formula & symmetry & system & method & calculated band-gap energy [eV] \\
\hline
AgAlMoTi & Pmmm, #47 & - & r2SCAN meta-GGA & 0.00 \\
MoN2 & P-6m2 & at 5 GPa & GGA-PBEsol & 0.97 \\
AsGa$_{4}$NP$_{2}$ & P$\bar{4}$m2, #115 & - & SCAN0 & 1.87 \\
anti-Ruddlesden-Popper Sr4Sb2O & I4/mmm & - & HSE06 hybrid DFT & 1.56 \\
AsB$_{3}$PSb & Cm, #8 & - & HSE06 hybrid DFT & 1.27 \\
CdMgO$_{4}$Zn$_{2}$ & I$\bar{4}$m2, #119 & +3% biaxial strain parallel to (001), zero out-of-plane strain & HSE06 hybrid DFT & 1.79 \\
B$_{2}$GaRh$_{2}$ & I4/mmm, #139 & - & HISS+SOC & 0.00 \\
Cu$_{3}$S$_{2}$TaTe$_{2}$ & Cmm2, #35 & external pressure of 6 GPa & HSE12s & 1.62 \\